antipolar Pbca-Hf$_{0.5}$Zr$_{0.5}$O$_{2}$ with 9.38% of the host cations replaced by gallium and 9.38% by phosphorus, stress-free, one quasi-random Hf13Zr13Ga3P3O64 cell; DFT-r2SCAN (remark: not checked against measurements); energy relative to the monoclinic phase 172.4 meV per formula unit
tetragonal (P42/nmc) HfO2 with La on 9.38% of the cation sites and P on 9.38% of the cation sites, stress-free, one quasi-random Hf26La3P3O64 cell; HSE06 on r2SCAN+rVV10 geometries (remark: the same calculation in r2SCAN+rVV10 missed its lab check; the tetragonal cell is distorted, and is tetragonal only on average); energy relative to the monoclinic phase -78.9 meV per formula unit